{"formula": "thorium titanium oxide Th2Ti2O7", "sg": "No. 227", "xc": "r2SCAN+U", "shear elastic modulus [GPa]": 80, "modulus of elasticity in tension [GPa]": 211}